Computed values

When Ba2Ge2Se5 [Pnma, orthorhombic] is calculated with r2SCAN with spin–orbit coupling, the valence spin splitting is 0.00 meV, the valence spin splitting coefficient α is 0.00 eV Å, the conduction spin splitting is 0.00 meV and the conduction spin splitting coefficient α is 0.00 eV Å.
We ran r2SCAN with spin–orbit coupling on Rb2PdF6 [P63mc, hexagonal] and found that its valence spin splitting is 3 meV and its conduction spin splitting is 0.00 meV.
When CaAgInF6 [P42nm, tetragonal] is calculated with r2SCAN with spin–orbit coupling, the valence spin splitting is 4 meV, the valence spin splitting coefficient α is 0.07 eV Å and the conduction spin splitting is 0.00 meV.
We ran r2SCAN with spin–orbit coupling on Pd(NO3)2·2H2O [P21/c] and found that its valence spin splitting is 0.00 meV, its valence spin splitting coefficient α is 0.00 eV Å, its conduction spin splitting is 0.00 meV and its conduction spin splitting coefficient α is 0.00 eV Å.
We ran r2SCAN with spin–orbit coupling on Ba2Zn2As2O [P63/mmc, hexagonal] and found that its valence spin splitting is 0.00 meV, its valence spin splitting coefficient α is 0.00 eV Å, its conduction spin splitting is 0.00 meV and its conduction spin splitting coefficient α is 0.00 eV Å.
We ran r2SCAN with spin–orbit coupling on CsCd2ScBr8 [C2/m, monoclinic] and found that its valence spin splitting is 0.00 meV, its valence spin splitting coefficient α is 0.00 eV Å, its conduction spin splitting is 0.00 meV and its conduction spin splitting coefficient α is 0.00 eV Å.
When Fr2Cu2TiTe4 [C222, orthorhombic] is calculated with r2SCAN with spin–orbit coupling, the valence spin splitting is 16 meV, the valence spin splitting coefficient α is 0.19 eV Å, the conduction spin splitting is 1 meV and the conduction spin splitting coefficient α is 0.09 eV Å.
We ran r2SCAN with spin–orbit coupling on ordered In0.5Ga0.5F2 [C2/m, monoclinic] and found that its valence spin splitting is 0.00 meV, its valence spin splitting coefficient α is 0.00 eV Å, its conduction spin splitting is 0.00 meV and its conduction spin splitting coefficient α is 0.00 eV Å.
When LuCu3S3 [R-3] is calculated with r2SCAN with spin–orbit coupling, the valence spin splitting is 0.00 meV, the valence spin splitting coefficient α is 0.00 eV Å, the conduction spin splitting is 0.00 meV and the conduction spin splitting coefficient α is 0.00 eV Å.
When PbC2O4·2H2O [Pnma] is calculated with r2SCAN with spin–orbit coupling, the valence spin splitting is 0.00 meV, the valence spin splitting coefficient α is 0.00 eV Å, the conduction spin splitting is 0.00 meV and the conduction spin splitting coefficient α is 0.00 eV Å.
We ran r2SCAN with spin–orbit coupling on RbLaO2 [R-3m, rhombohedral] and found that its valence spin splitting is 0.00 meV, its valence spin splitting coefficient α is 0.00 eV Å, its conduction spin splitting is 0.00 meV and its conduction spin splitting coefficient α is 0.00 eV Å.
When BaIn2P2 [P63/mmc] is calculated with r2SCAN with spin–orbit coupling, the valence spin splitting is 0.00 meV, the valence spin splitting coefficient α is 0.00 eV Å, the conduction spin splitting is 0.00 meV and the conduction spin splitting coefficient α is 0.00 eV Å.
When BaCaTi2O6 [Amm2, orthorhombic] is calculated with r2SCAN with spin–orbit coupling, the valence spin splitting is 0.00 meV and the conduction spin splitting is 0.00 meV.
When K2AgAsBr6 [R-3, rhombohedral] is calculated with r2SCAN with spin–orbit coupling, the valence spin splitting is 0.00 meV, the valence spin splitting coefficient α is 0.00 eV Å, the conduction spin splitting is 0.00 meV and the conduction spin splitting coefficient α is 0.00 eV Å.
We ran r2SCAN with spin–orbit coupling on Cs4La3BiS8 [R-3m, rhombohedral] and found that its valence spin splitting is 0.00 meV, its valence spin splitting coefficient α is 0.00 eV Å, its conduction spin splitting is 0.00 meV and its conduction spin splitting coefficient α is 0.00 eV Å.
We ran r2SCAN with spin–orbit coupling on C9H14BrCl3 [P-1, triclinic] and found that its valence spin splitting is 0.00 meV, its valence spin splitting coefficient α is 0.00 eV Å, its conduction spin splitting is 0.00 meV and its conduction spin splitting coefficient α is 0.00 eV Å.
We ran r2SCAN with spin–orbit coupling on Ge2BrF4 [C2, monoclinic] and found that its valence spin splitting is 15 meV, its valence spin splitting coefficient α is 0.09 eV Å and its conduction spin splitting is 0.00 meV.
We ran r2SCAN with spin–orbit coupling on LiPbScO4 [Imma, orthorhombic] and found that its valence spin splitting is 0.00 meV, its valence spin splitting coefficient α is 0.00 eV Å, its conduction spin splitting is 0.00 meV and its conduction spin splitting coefficient α is 0.00 eV Å.
When kotoite (Mg3(BO3)2) is calculated with r2SCAN with spin–orbit coupling, the valence spin splitting is 0.00 meV, the valence spin splitting coefficient α is 0.00 eV Å, the conduction spin splitting is 0.00 meV and the conduction spin splitting coefficient α is 0.00 eV Å.
We ran r2SCAN with spin–orbit coupling on C16H20INO2 [P-1, triclinic] and found that its valence spin splitting is 0.00 meV, its valence spin splitting coefficient α is 0.00 eV Å, its conduction spin splitting is 0.00 meV and its conduction spin splitting coefficient α is 0.00 eV Å.
When Cs2Na2ThO4 [C2/m, monoclinic] is calculated with r2SCAN with spin–orbit coupling, the valence spin splitting is 0.00 meV, the valence spin splitting coefficient α is 0.00 eV Å, the conduction spin splitting is 0.00 meV and the conduction spin splitting coefficient α is 0.00 eV Å.
We ran r2SCAN with spin–orbit coupling on AlPO4·2H2O [P21/c, monoclinic] and found that its valence spin splitting is 0.00 meV, its valence spin splitting coefficient α is 0.00 eV Å, its conduction spin splitting is 0.00 meV and its conduction spin splitting coefficient α is 0.00 eV Å.
When Na3SbS3 [P213, cubic] is calculated with r2SCAN with spin–orbit coupling, the valence spin splitting is 23 meV and the conduction spin splitting is 20 meV.
We ran r2SCAN with spin–orbit coupling on Ba3CaTiWO9 [P63mc, hexagonal] and found that its valence spin splitting is 0.00 meV and its conduction spin splitting is 0.00 meV.